otherwise clean germanium (001)-(2×1) surface, reaction SiH2CH3* → SiH(CH3)* + H* (decomposition of an adsorbed fragment; the group's H moves to a surface Ge atom that is two bonds from its site, and its Si atom bonds to a surface Ge atom that is two bonds from its site) at the two atoms of one dimer (Ge-SiH2CH3 and Ge-H), in-plane supercell area 2.56 nm² by transition-state theory on RPBE//r2SCAN+rVV10 (remark: r2SCAN+rVV10 missed its lab check on barriers; may be too high, as neighbouring dimers tilt alike at a saddle) -> log10(k/s⁻¹) at 300 °C 2.9, log10(k/s⁻¹) at 400 °C 4.2, log10(k/s⁻¹) at 500 °C 5.3
β-phase Si₃N₄ (0001) surface functionalized with fluorine at 6.0 atoms/nm² and NH at 6.0 groups/nm², etch step (*N)2(*NH)SiF + HF(g) + H2O(g) → (*N)(*NH)SiF2 + *NH + H2O(g) (HF breaking the Si-N back bond (to *N), with H2O as the proton's relay), A_cell = 1.50 nm² by transition-state theory on RPBE//r2SCAN+rVV10 (remark: r2SCAN+rVV10 missed its lab check on barriers) -> log10 of the rate constant in s⁻¹ for passage from the adsorbed state through the TS at 25 °C -13.5, log10 of the rate constant in s⁻¹ for passage from the adsorbed state through the TS at 250 °C -3.3
α-cristobalite SiO₂(101) surface with 4.9 single silanol groups/nm², reaction O-Ge(OEt)3* + H2O → O-Ge(OH)(OEt)2* + EtOH (co-reactant's ligand exchange; following O-H* + Ge(OEt)4 → O-Ge(OEt)3* + EtOH; the grafted Ge is bonded to one O of the surface), A_cell = 1.63 nm² by transition-state theory on r2SCAN+rVV10 (remark: this method missed its lab check on barriers; a higher saddle may lie on the way; the products lie above the transition state) -> lg(k/s⁻¹) for passage over the barrier from the adsorbed state at 300 °C 5.5, lg(k/s⁻¹) for passage over the barrier from the adsorbed state at 400 °C 6.4
InN(0001) surface with spectator H adatoms away from the reaction site, reaction SiH2(g) + NH2* → NH(SiH3)* (insertion in a surface bond) at a surface In atom, fractional H surface coverage 0.75, In-H at a neighbouring site, slab supercell with 1.30 nm² surface area per side by transition-state theory on rev-vdW-DF2//r2SCAN+rVV10 (remark: not checked against measurements; a higher saddle may lie on the way; the surface rearranged as it relaxed) -> common logarithm of the rate constant in s⁻¹ for the adsorbed reactant to cross the barrier at 400 °C -8.0, common logarithm of the rate constant in s⁻¹ for the adsorbed reactant to cross the barrier at 550 °C -4.0, common logarithm of the rate constant in s⁻¹ for the adsorbed reactant to cross the barrier at 700 °C -1.1
H-covered Si₀.₅Ge₀.₅(100) surface (2×1, 1 H on each dimer atom), etch step (*GeH)(*Si)2Si(OH) + H2O(g) → (*Si)2Si(OH)2 + *GeH2 (H2O breaking the Si-Ge dimer bond), scission of the 2.47 Å bond at the Si center initially coordinated by one O (1.66 Å), two Si (2.35, 2.36 Å) and one Ge (2.47 Å), 1.22 nm² cell by transition-state theory on r2SCAN+rVV10 (remark: this method missed its lab check on barriers; one random arrangement of the alloy) -> log10 of the rate constant in s⁻¹ for passage from the adsorbed state through the TS at 25 °C -8.0, log10 of the rate constant in s⁻¹ for passage from the adsorbed state through the TS at 250 °C 0.3, log10 of the rate constant in s⁻¹ for passage from the adsorbed state through the TS at 600 °C 4.7
bare α-Al2O3(0001), reaction WCl5 → WCl4* + Cl* (dissociative adsorption), 1.37 nm² cell by transition-state theory on RPBE//r2SCAN+rVV10 (remark: r2SCAN+rVV10 missed its lab check on barriers) -> lg(k/s⁻¹) for passage over the barrier from the adsorbed state at 100 °C -1.5, lg(k/s⁻¹) for passage over the barrier from the adsorbed state at 200 °C 1.4, lg(k/s⁻¹) for passage over the barrier from the adsorbed state at 300 °C 3.3, lg(k/s⁻¹) for passage over the barrier from the adsorbed state at 400 °C 4.6
clean InP(110) surface, reaction Zn(CH3)2(g) → ZnCH3* + CH3* (dissociative adsorption; ZnCH3 goes to the P atom and CH3 to the In atom) at two top atoms that face each other across a trough (bare In and bare P), in-plane supercell area 1.47 nm² by transition-state theory on HSE06-D3(BJ)//r2SCAN+rVV10 (remark: r2SCAN+rVV10 missed its lab check on barriers) -> common logarithm of the rate constant in s⁻¹ for the adsorbed reactant to cross the barrier at 400 °C 11.6, common logarithm of the rate constant in s⁻¹ for the adsorbed reactant to cross the barrier at 550 °C 11.9, common logarithm of the rate constant in s⁻¹ for the adsorbed reactant to cross the barrier at 700 °C 12.1
AlN(0001)-2x2 (N adatoms, otherwise H-covered), reaction C2H5* + H* → C2H6(g) (recombinative desorption) at an adatom and the nearest rest atom (N-C2H5 and Al-H), in-plane supercell area 1.00 nm² by transition-state theory on rev-vdW-DF2//r2SCAN+rVV10 (remark: r2SCAN+rVV10 missed its lab check on barriers; a lower path may exist) -> log10(k/s⁻¹) at 1100 °C 2.3, log10(k/s⁻¹) at 1350 °C 4.4, log10(k/s⁻¹) at 1600 °C 5.9